- Y₆AuZn₅ (Cmmm, No. 65): r²SCAN optical absorption per unit volume of a small spherical particle in water between 400 and 700 nm 17 μm²/μm³, optical absorption per unit volume of a small spherical particle in water between 700 and 1350 nm 7.5 μm²/μm³